First-principles data

formula  symmetry  case  functional  zero phonon line (hole capture at charge -1) [eV]  relaxation energy (hole capture at charge -1) [eV]  mean phonon energy (hole capture at charge -1) [meV]  lower bound on the Huang Rhys factor (hole capture at charge -1)  classical barrier to nonradiative capture (hole capture at charge -1) [eV]  emission peak if radiative (hole capture at charge -1) [eV]
PtO2N2  R-3m  nitrogen vacancy  r2SCAN+rVV10 with HSE06 band edges  2.28  0.28  64  4.4  3.57  2.00